First-principles data

HSE06+D3 run on SO2Cl2 (#43), at p = 1 GPa finished: calculated minimum vertical band gap = 5.929 eV